Computed values

## Fe<sub>2</sub>RaAsP [I4mm, No. 107], transition: Néel
PBE results
magnetic energy difference E<sub>disordered</sub> − E<sub>ordered</sub>: 69 meV per spin
local magnetic moment size in the magnetically disordered state relative to the ordered state: 93 %
pressure change on spin disordering: -0.5 GPa